{"compound": "gaseous S3⁻", "system": "doublet, anion of: trisulfur", "method": "ωB97X-D3(BJ)", "Hirshfeld q_min(S) [e]": -0.47, "maximum Hirshfeld atomic charge q_max(S) [e]": -0.06, "minimum Hirshfeld atomic spin population ρ_s(S)": 0.30, "max. Hirshfeld spin on any one S atom": 0.40}